Calculated properties

Task: estimate the hybrid DFT (HSE06) result for HfV3 (space group Fm-3m).
Answer: density of states within about 0.2 eV of the Fermi level 1.091 states/eV per atom and mean Fermi velocity 4.479 10⁵ m/s

Q: What does DFT (LDA) give for TaIrZn (space group #44)?
A: The density of states within about 0.2 eV of the Fermi level is 0.571 states/eV per atom and the mean Fermi velocity is 4.723 10⁵ m/s.